Simulation summary

MnFePdNi [Pmmm] was studied in PET-OMat-S (machine-learned potential), where its ΔHf equals -0.03 eV per atom.

Within PET-OMat-S (machine-learned potential), Hf2Rh2Zn [P4/mbm] is found to have a ΔHf of -0.63 eV per atom.

Within r²SCAN, Fe7Ga [I4/mmm] is found to have a ΔHf of -0.06 eV per atom.

MgIrLi2 [I4/mmm] was studied in LAK (remark: doubtful: it includes the strain energy of another functional's geometry), where its ΔHf equals -0.15 eV per atom.